Calculated properties

Mg2LaInSi (space group I4mm), (100) surface, 4.4 Å film by r2SCAN meta-GGA -> average nearest-neighbor distance ⟨dNN⟩ 2.750 Å, geometric slab thickness excluding atomic radii 2.986 Å, minimum distance between any two atoms 2.656 Å
cadmium telluride(010) surface (space group Pbca), 9.2 Å thick film by HSE06 hybrid DFT -> average nearest-neighbor distance ⟨dNN⟩ 2.784 Å, geometric slab thickness excluding atomic radii 7.192 Å, minimum distance between any two atoms 2.770 Å
Ni₂CoSi₆(100) surface (space group C2/m), 5.7 Å thick film by r2SCAN meta-GGA -> average nearest-neighbor distance ⟨dNN⟩ 2.297 Å, geometric slab thickness excluding atomic radii 3.921 Å, minimum distance between any two atoms 2.269 Å
AgRu₂Y₄(0001) surface (space group R3̄m), 7.7 Å thick film by r2SCAN meta-GGA -> average nearest-neighbor distance ⟨dNN⟩ 2.977 Å, geometric slab thickness excluding atomic radii 6.064 Å, minimum distance between any two atoms 2.942 Å
Bi₂Ni(110) surface (space group Pa3̄), 6.9 Å thick film by r2SCAN meta-GGA -> average nearest-neighbor distance ⟨dNN⟩ 2.715 Å, geometric slab thickness excluding atomic radii 4.786 Å, minimum distance between any two atoms 2.594 Å
Bi₂AuMg₆(101̄0) surface (space group P6̄2m), 6.6 Å thick film by r2SCAN meta-GGA -> average nearest-neighbor distance ⟨dNN⟩ 2.834 Å, geometric slab thickness excluding atomic radii 4.861 Å, minimum distance between any two atoms 2.743 Å
InPdLa(101̄0) surface (space group P6̄2m), 19.7 Å thick film by r2SCAN meta-GGA -> average nearest-neighbor distance ⟨dNN⟩ 2.926 Å, geometric slab thickness excluding atomic radii 18.40 Å, minimum distance between any two atoms 2.802 Å
MgAu2Ga (space group P63/mmc), (10-10) surface, 7.6 Å film by r2SCAN meta-GGA -> average nearest-neighbor distance ⟨dNN⟩ 2.645 Å, geometric slab thickness excluding atomic radii 6.066 Å, minimum distance between any two atoms 2.560 Å
Al₂Hf₃(100) surface (space group P4₂/mnm), 7.5 Å thick film by r2SCAN meta-GGA -> average nearest-neighbor distance ⟨dNN⟩ 2.764 Å, geometric slab thickness excluding atomic radii 6.486 Å, minimum distance between any two atoms 2.641 Å
Pt₄Rh₃Ru₂(100) surface (space group C2/m), 21.8 Å thick film by r2SCAN meta-GGA -> average nearest-neighbor distance ⟨dNN⟩ 2.642 Å, geometric slab thickness excluding atomic radii 21.07 Å, minimum distance between any two atoms 2.586 Å
RuZr₂Ge₂(100) surface (space group P4/mbm), 12.9 Å thick film by r2SCAN meta-GGA -> average nearest-neighbor distance ⟨dNN⟩ 2.615 Å, geometric slab thickness excluding atomic radii 12.13 Å, minimum distance between any two atoms 2.495 Å
SnVTi₂(110) surface (space group P4/mmm), 9.3 Å thick film by DFT (PBEsol) -> average nearest-neighbor distance ⟨dNN⟩ 2.655 Å, geometric slab thickness excluding atomic radii 7.712 Å, minimum distance between any two atoms 2.518 Å
Pt₈Cr₂V(001) surface (space group Immm), 17.3 Å thick film by r2SCAN meta-GGA -> average nearest-neighbor distance ⟨dNN⟩ 2.632 Å, geometric slab thickness excluding atomic radii 15.33 Å, minimum distance between any two atoms 2.565 Å
Ta₂CN(110) surface (space group Cmc2₁), 4.1 Å thick film by r2SCAN meta-GGA -> average nearest-neighbor distance ⟨dNN⟩ 2.076 Å, geometric slab thickness excluding atomic radii 2.977 Å, minimum distance between any two atoms 2.016 Å
MnTlCs₂Cl₆, slab model of the (110) surface, ca. 8 Å thick, in the ordered crystal's own setting, outermost Cl sites occupied by F by DFT (PBEsol) -> average nearest-neighbor distance ⟨dNN⟩ 2.451 Å, geometric thickness (center to center of the outermost atoms) 5.145 Å, minimum distance d_min from a substitution site to any atom in the rest of the slab 1.807 Å
CuFeO(110) surface (space group P4/nmm), 8.0 Å thick film by DFT (PBEsol) (remark: not the ground state) -> average nearest-neighbor distance ⟨dNN⟩ 2.024 Å, geometric slab thickness excluding atomic radii 6.302 Å, minimum distance between any two atoms 1.938 Å
GeSbSe (space group C2/m), 2D sheet, 2 monolayers by HSE06+D3 -> average nearest-neighbor distance ⟨dNN⟩ 2.479 Å, geometric thickness (center to center of the outermost atoms) 9.141 Å, average interlayer spacing 5.825 Å
ScInSnF6 (space group P3), sheet, 1 layer by rVV10 -> average nearest-neighbor distance ⟨dNN⟩ 2.095 Å, geometric thickness (center to center of the outermost atoms) 3.645 Å, lattice parameter a 6.050 Å
PtIrGe₂(010) surface (space group P2₁/m), 3.7 Å thick film by r2SCAN meta-GGA -> average nearest-neighbor distance ⟨dNN⟩ 2.438 Å, geometric slab thickness excluding atomic radii 2.611 Å, minimum distance between any two atoms 2.425 Å
Bi₂NiZr₄(101) surface (space group I4/mcm), 6.9 Å thick film by r2SCAN meta-GGA -> average nearest-neighbor distance ⟨dNN⟩ 2.701 Å, geometric slab thickness excluding atomic radii 5.997 Å, minimum distance between any two atoms 2.462 Å
SnIn(001) surface (space group Pmmn), 13.4 Å thick film by r2SCAN meta-GGA -> average nearest-neighbor distance ⟨dNN⟩ 3.141 Å, geometric slab thickness excluding atomic radii 11.44 Å, minimum distance between any two atoms 3.126 Å
ordered Sn₀.₄Ge₀.₆Se₀.₂Te₀.₈(100) surface (space group Imm2), 6.3 Å thick film by r2SCAN meta-GGA -> average nearest-neighbor distance ⟨dNN⟩ 2.820 Å, geometric slab thickness excluding atomic radii 4.319 Å, minimum distance between any two atoms 2.516 Å
palladium tetrafluoride (space group Cmce), 2D sheet, 2 monolayers by r²SCAN+D3(BJ) -> average nearest-neighbor distance ⟨dNN⟩ 1.913 Å, geometric thickness (center to center of the outermost atoms) 7.796 Å, average interlayer spacing 4.782 Å
AgZr₄Hf(110) surface (space group P4/mmm), 8.8 Å thick film by r2SCAN meta-GGA -> average nearest-neighbor distance ⟨dNN⟩ 2.981 Å, geometric slab thickness excluding atomic radii 6.608 Å, minimum distance between any two atoms 2.938 Å